First-principles data

Formula & Space group & System & Functional & Remark & Static k value & expt. \\
\hline
rhombohedral ordered Cd₀.₈Mg₀.₂S₀.₈Se₀.₂ & No. 160 & - & DFT-PBEsol & doubtful & 9.4 & - \\
Cs2KRbCa4Sb4 & I4mm & -0.5% uniaxial strain along [100] & DFT (r2SCAN) & - & 11.1 & - \\
orthorhombic N₂OTi₂ & No. 69 & - & r²SCAN+D3(BJ)-ATM & - & 28.3 & - \\
rhombohedral HfO₃Sn & No. 160 & -4.5% biaxial strain in the (0001) plane & DFT (r2SCAN) & - & 23.4 & - \\
trigonal FH₂Na₃ & No. 164 & - & DFT-PBEsol & - & 7.8 & - \\
orthorhombic CaO₈Sb₂Sn & No. 65 & - & DFT-PBEsol & doubtful: it relaxed to a cell whose proportions differ from the given one's by over 8% & 13.2 & - \\
hexagonal LiNbO₂ & No. 194 & -3% uniaxial strain along [11-20] & r²SCAN+D3(BJ)-ATM & - & 14.1 & - \\
BaTiO3 & Amm2 & +2.25% shear strain between [100] and [001] & DFT (r2SCAN) & - & 42.5 & unstrained BaTiO3 (orthorhombic, Amm2): static permittivity = 800 (213 to 268 K, approximate, below 1e8 Hz) \\
Cs4Ag2PAs & Amm2 & - & DFT (r2SCAN) & doubtful & 11.8 & - \\
Fr2TiCl6 & Fm-3m & - & DFT (r2SCAN) & - & 5.9 & - \\
SrH2PbO2BrCl & Cm & +3% uniaxial strain along [100] & DFT-PBEsol & - & 13.9 & - \\
rhombohedral Br₆Na₂SnSr & No. 146 & - & DFT (r2SCAN) & - & 10.3 & - \\
rhombohedral ordered KBa₀.₅Sr₀.₅I₃ & No. 146 & -1% biaxial strain in the (0001) plane & DFT (r2SCAN) & - & 5.7 & - \\
cubic BiRhTi & No. 216 & - & DFT-PBEsol & - & 30.7 & - \\
chalcopyrite MgP₂Si & No. 122 & +2% uniaxial strain along [110] & DFT (r2SCAN) & - & 10.3 & - \\
tetragonal GeO₄Zr & No. 141 & - & DFT-PBEsol & - & 14.7 & - \\